We ran PBEsol on tetragonal ScNi2Ge2 (I4/mmm) and found that its wavenumber of the lowest-lying optical phonon at the Brillouin zone centre (negative if imaginary) is 99.86 cm-1. When rhombohedral Ge9C (R3m) (keeping the Si9C lattice) is calculated with PBEsol, the wavenumber of the lowest-lying optical phonon at the Brillouin zone centre (negative if imaginary) is 34.71 cm-1. We ran HSE03 on tetragonal CdSn3Se4 (P4/mmm) and found that its wavenumber of the lowest-lying optical phonon at the Brillouin zone centre (negative if imaginary) is -37.33 cm-1. When Ti3Ag (P4/mmm) is calculated with r2SCAN, the wavenumber of the lowest-lying optical phonon at the Brillouin zone centre (negative if imaginary) is 110.9 cm-1. When monoclinic indium monoselenide (C2/m) (-4.5% uniaxial deformation along [001]) is calculated with r²SCAN+D3(BJ) (remark: doubtful: it relaxed to a cell whose proportions differ from the given one's by over 8%), the wavenumber of the lowest-lying optical phonon at the Brillouin zone centre (negative if imaginary) is 57.99 cm-1. We ran rVV10 on LuBiO2I2 (P4mm) and found that its wavenumber of the lowest-lying optical phonon at the Brillouin zone centre (negative if imaginary) is 42.70 cm-1. When trigonal InAl3P3N (P3m1) is calculated with GFN1-xTB (tight binding), the wavenumber of the lowest-lying optical phonon at the Brillouin zone centre (negative if imaginary) is 41.94 cm-1. We ran r2SCAN on orthorhombic ordered Ta0.5Nb1.5Ni (Fmm2) and found that its wavenumber of the lowest-lying optical phonon at the Brillouin zone centre (negative if imaginary) is 85.43 cm-1. We ran PET-MAD-S 1.6 (machine-learned potential) on cubic Mo6IrAl (Pm-3) and found that its wavenumber of the lowest-lying optical phonon at the Brillouin zone centre (negative if imaginary) is 109.6 cm-1. When Mg2V2O7 (P-1) (-3% biaxial strain in the (010) plane) is calculated with r2SCAN, the wavenumber of the lowest-lying optical phonon at the Brillouin zone centre (negative if imaginary) is 77.35 cm-1, the mean electronic dielectric constant ε∞ is 3.843 and the orientationally averaged refractive index in the long-wavelength limit is 1.960. When tetragonal HfZrInAl (P4mm) is calculated with PET-OMat-S (machine-learned potential), the wavenumber of the lowest-lying optical phonon at the Brillouin zone centre (negative if imaginary) is 86.34 cm-1. We ran PBEsol on tetragonal AgGaGeSe4 (I-4) (+2.4% uniaxial deformation along [100]) and found that its wavenumber of the lowest-lying optical phonon at the Brillouin zone centre (negative if imaginary) is 48.98 cm-1.